Within r2SCAN-D4//ωB97X-D3(BJ), gaseous Ir(CH3CH(CH3)O)F5 (remark: the doublet is spin-contaminated, so the true gap may be twice this; strong spin-orbit coupling is left out) is found to have an energy of the doublet relative to the quartet of 40.4 kJ/mol.